Simulation summary

PBE+D3(BJ) run on Au3Mg2 (#164), (0001) surface, film thickness 11.2 Å (remark: doubtful: it includes the strain energy of another functional's geometry) finished: surface energy = 1.06 J/m²
DFT-r2SCAN run on L12 LaPd3, (1 1 1) surface, film thickness 4.9 Å finished: surface energy = 1.12 J/m²
PET-OMat-S (machine-learned potential) run on B2CoFe (#31), (1 0 0) surface, film thickness 9.0 Å finished: surface energy = 2.98 J/m²
DFT-PBE run on Cd2Zn3Se4Te (Imm2), (100) surface, 6.3 Å film finished: surface energy = 0.28 J/m²